Calculated properties

HInO2 (Pmn21, #31), uniaxially strained by +3% along [001], zero transverse strain | PBEsol | energy relative to the unstrained cell 5.387 meV/atom | uniaxial stress, positive in tension 6.122 GPa
Ta2MoCo9 (R3m), -0.8% biaxial strain in the (0001) plane | PBEsol | density of states within about 0.4 eV of the Fermi level 0.968 states/eV per atom | energy relative to the unstrained cell 2.770 meV/atom | mean in-plane stress, positive in tension -4.819 GPa
VHfSe4, two-dimensional (2D) nanosheet, under an in-plane biaxial strain of +4% | MS2 | density of states within about 0.2 eV of the Fermi level 0.272 states/eV per atom | spin polarisation near the Fermi level 66.25 % | largest spin moment on one atom 1.343 μB
alpha′-FeCo | r2SCAN (remark: doubtful: it includes the strain energy of another functional's geometry) | energy relative to the CuPt type structure -276.4 meV/atom
hexagonal silver(I) oxide, (0001) biaxial strain, ε = +4.5% | PET-MAD-S 1.6 (machine-learned potential) | lowest optical phonon at the zone centre (negative if imaginary) 123.1 cm⁻¹
Mn2NiO3 (P-3m1) | rigid-ion Morse (force field) | bulk modulus 146 GPa
Fe7Co (Im-3m), -2% biaxial strain in the (001) plane | EAM (force field) | energy relative to the unstrained cell 5.349 meV/atom | mean in-plane stress, positive in tension -3.595 GPa
Ni2CdZnO4 (Cm) | PBE (remark: not the ground state) | formation energy -0.77 eV per atom
Ca4RbAsO3 (P-6m2, #187), +1.6% strain applied along the [0001] axis | HSE06@PBE | theoretical smallest direct gap 2.415 eV
InPt6Sb (P4/mmm, #123) | PET-MAD-S 1.6 (machine-learned potential) | bulk modulus 172 GPa
CdCaGeP2 (P63mc, #186) | SevenNet-l3i5 (machine-learned potential) (remark: without LO-TO splitting) | highest zone-center phonon frequency 266 cm⁻¹
SnTiSrBaO6 (Pmmm, #47), pressurized to 2.5 GPa | PET-OMat-S+D3(BJ) (machine-learned potential) (remark: without LO-TO splitting) | highest zone-center phonon frequency 770 cm⁻¹